crystal & space group & system & method & remark & result \\
\hline
2H-NbS2 & P63/mmc & Ru substituting for Nb, 1 in 8 & rev-vdW-DF2 & - & electronic DOS in a window of about ±0.4 eV centered on the Fermi energy 0.483 states/eV per atom \\
Co3Pd2CuSe8 & R3m & neutral Pd interstitial, 28-atom cell & LDA & - & electronic DOS in a window of about ±0.4 eV centered on the Fermi energy 0.491 states/eV per atom \\
tetragonal NiCo$_{3}$Si$_{4}$ & P4/mmm, no. 123 & - & LDA (VWN) & - & electronic DOS in a window of about ±0.4 eV centered on the Fermi energy 0.728 states/eV per atom; max. atomic spin moment m$_{s}$ 0.000 Bohr magnetons \\
ZnAl & P4/nmm & - & optB88-vdW & doubtful & electronic DOS in a window of about ±0.4 eV centered on the Fermi energy 0.337 states/eV per atom \\
orthorhombic GaIn$_{3}$Mg$_{4}$Ba$_{2}$ & C222, no. 21 & substitutional Sn impurity at the In site (5-fold site), 1 in 9 & HSE06 & - & electronic DOS in a window of about ±0.4 eV centered on the Fermi energy 0.474 states/eV per atom \\
orthorhombic AlZrMg$_{14}$ & Amm2, no. 38 & substitutional Cd impurity at the Mg site (site 7 of 7), 1.79% Cd & LDA & - & electronic DOS in a window of about ±0.4 eV centered on the Fermi energy 0.494 states/eV per atom \\
orthorhombic Ag$_{4}$Mg$_{2}$CaSr & Pmm2, no. 25 & - & LAK & - & electronic DOS in a window of about ±0.4 eV centered on the Fermi energy 0.451 states/eV per atom \\
monoclinic Sn$_{3}$Bi$_{2}$As$_{6}$ & Cm, no. 8 & substitutional In impurity at the Sn site (site 1 of 3), 1 in 9 & r2SCAN & - & electronic DOS in a window of about ±0.4 eV centered on the Fermi energy 0.230 states/eV per atom \\
trigonal CuNi$_{2}$Co$_{7}$ & P3m1, no. 156 & substitutional Ru impurity at the Co site (site 4 of 7), 4.76% Ru & r2SCAN & - & electronic DOS in a window of about ±0.4 eV centered on the Fermi energy 0.771 states/eV per atom; spin polarization P close to the Fermi level -57.39 %; total magnetization of the cell 41.31 Bohr magnetons; max. atomic spin moment m$_{s}$ 1.936 Bohr magnetons \\
Cd2Cu3Ga & P63/mmc & - & r2SCAN+D4 & doubtful & electronic DOS in a window of about ±0.4 eV centered on the Fermi energy 0.184 states/eV per atom \\
tetragonal Pt$_{9}$Ti$_{2}$Ge & P4/mmm, no. 123 & neutral Pt vacancy (site 3 of 4), 24-atom cell & PBEsol & doubtful: the average over energy may be far from the value at the Fermi level itself, and can even change the other way & electronic DOS in a window of about ±0.4 eV centered on the Fermi energy 0.475 states/eV per atom \\
tetragonal Rh$_{2}$CaSrGe$_{2}$ & P4mm, no. 99 & substitutional Pb impurity at the Ge site (site 2 of 2), 25% Pb & vdW-DF3-opt1 & - & electronic DOS in a window of about ±0.4 eV centered on the Fermi energy 0.607 states/eV per atom \\
monoclinic Ga$_{7}$Cu$_{2}$Y$_{3}$ & C2/m, no. 12 & substitutional Zn impurity at the Ga site (7-fold site), 1 in 21 & vdW-DF3-opt2 & - & electronic DOS in a window of about ±0.4 eV centered on the Fermi energy 0.361 states/eV per atom \\
monoclinic ReMoS$_{3}$Te & Pm, no. 6 & - & LDA & - & electronic DOS in a window of about ±0.4 eV centered on the Fermi energy 0.551 states/eV per atom \\
Fe5Co & P-1 & - & r2SCAN & - & electronic DOS in a window of about ±0.4 eV centered on the Fermi energy 0.540 states/eV per atom; spin polarization P close to the Fermi level -49.97 %; VRH shear modulus G 87.91 GPa; Young's modulus E in the Hill approximation 227.9 GPa; max. atomic spin moment m$_{s}$ 2.840 Bohr magnetons; Poisson's ratio (Voigt–Reuss–Hill average) 0.296 \\
L10 CuAu & - & substitutional Ag impurity at the Au site, 6.25% Ag & OFR2 & - & electronic DOS in a window of about ±0.4 eV centered on the Fermi energy 0.280 states/eV per atom \\
tetragonal InPd$_{2}$Hf & P4/mmm, no. 123 & neutral Hf vacancy, 32-atom cell & r2SCAN & - & electronic DOS in a window of about ±0.4 eV centered on the Fermi energy 0.486 states/eV per atom \\
rhombohedral Pb$_{2}$FeLiO$_{6}$ & R3, no. 146 & - & PBEsol & - & electronic DOS in a window of about ±0.4 eV centered on the Fermi energy 0.311 states/eV per atom; spin polarization P close to the Fermi level -61.15 %; max. atomic spin moment m$_{s}$ 1.398 Bohr magnetons \\
tetragonal Ag$_{6}$Ba$_{2}$As$_{5}$ & I4/mmm, no. 139 & neutral Ag vacancy (4-fold site), 26-atom cell & r2SCAN+SOC & - & electronic DOS in a window of about ±0.4 eV centered on the Fermi energy 0.264 states/eV per atom \\
rhombohedral Pd$_{3}$Te$_{8}$ & R$\bar{3}$, no. 148 & neutral Pd on the Te site (4-fold site), 33-atom cell & PBEsol & - & electronic DOS in a window of about ±0.4 eV centered on the Fermi energy 0.526 states/eV per atom \\
tetragonal Ni$_{9}$TiSb$_{2}$ & P4/mmm, no. 123 & neutral Ni vacancy (site 2 of 4), 48-atom cell & PBEsol & - & electronic DOS in a window of about ±0.4 eV centered on the Fermi energy 0.637 states/eV per atom \\
Hf6PdAs2 & P31m & neutral Hf interstitial, 27-atom cell & r2SCAN & - & electronic DOS in a window of about ±0.4 eV centered on the Fermi energy 0.626 states/eV per atom \\
hexagonal MoW$_{2}$TaN$_{4}$ & P$\bar{6}$m2, no. 187 & substitutional O impurity at the N site (next to 3 Mo and 3 W), 1 in 16 & r2SCAN & - & electronic DOS in a window of about ±0.4 eV centered on the Fermi energy 0.328 states/eV per atom \\
hexagonal InTi$_{4}$MgN$_{2}$ & P$\bar{6}$m2, no. 187 & - & r2SCAN & - & electronic DOS in a window of about ±0.4 eV centered on the Fermi energy 0.536 states/eV per atom \\
ZrAgCu & P-6m2 & Hf substituting for Zr, 1 in 12 & SG4 & - & electronic DOS in a window of about ±0.4 eV centered on the Fermi energy 0.651 states/eV per atom \\
Y6Pt13Ga4 & Im-3m & Ag substituting for Pt (6-fold site), 1 in 26 & HSE06 & - & electronic DOS in a window of about ±0.4 eV centered on the Fermi energy 0.320 states/eV per atom \\
Ti4BN2 & Cmcm & - & HSE06 & - & electronic DOS in a window of about ±0.4 eV centered on the Fermi energy 0.303 states/eV per atom \\
orthorhombic AlV$_{3}$ & Cmmm, no. 65 & - & PBEsol & - & electronic DOS in a window of about ±0.4 eV centered on the Fermi energy 1.162 states/eV per atom \\
tetragonal Al$_{5}$Ta$_{4}$ & I4/mmm, no. 139 & neutral Al vacancy (next to 8 Al and 4 Ta), 27-atom cell & r2SCAN & - & electronic DOS in a window of about ±0.4 eV centered on the Fermi energy 0.389 states/eV per atom \\
hexagonal CuCaP & P6$_{3}$/mmc, no. 194 & - & SCAN & doubtful: the average over energy may be far from the value at the Fermi level itself, and can even change the other way & electronic DOS in a window of about ±0.4 eV centered on the Fermi energy 0.169 states/eV per atom \\
hexagonal ZnCuHf & P$\bar{6}$m2, no. 187 & neutral Cu on the Hf site, 36-atom cell & v2-sregTM & - & electronic DOS in a window of about ±0.4 eV centered on the Fermi energy 0.690 states/eV per atom \\
Ba4O3 & R-3m & Sr substituting for Ba (3-fold site), 1 in 16 & r2SCAN & - & electronic DOS in a window of about ±0.4 eV centered on the Fermi energy 0.376 states/eV per atom \\